Formula; Symmetry; System; Functional; Remark; net spin magnetic moment per cell [μB]; Maximum site-projected spin moment [μB]
Sc11Ti2Cu13O26; P-1; close pair; PBEsol; -; 2; 0.609
Ti2GeO6; P42/mnm; Sb substituting for Ti, 1 in 8; PBEsol; doubtful; 0.207; 0.028